First-principles data

PET-OMat-S+D3(BJ) (machine-learned potential) gives a neutral Ca monovacancy (V(Ca)) in dicalcium germanide (Ca2Ge) (I4/mmm) (biaxially strained by +1.5% in the (001) plane, supercell of 24 atoms, calcium-rich) a defect formation energy of 2.85 eV. PBE+D3(BJ) gives a neutral vanadium monovacancy (v(V)) in VTaSe4 (P-6m2) (relative to the pure elements, supercell of 24 atoms) a defect formation energy of 3.86 eV. PBE+D3(BJ) gives neutral Ge on the Sn site (Ge(Sn)) (site 1 of 2) in Sn3GeO8 (C2/m) (relative to the pure elements, supercell of 36 atoms) (remark: doubtful: it includes the strain energy of another functional's geometry) a defect formation energy of 0.45 eV. PBE predicts that a neutral Ga vacancy in Ti2GaAs3 (P-6m2) (24-atom cell, from the pure elements) has a defect formation energy of 0.24 eV.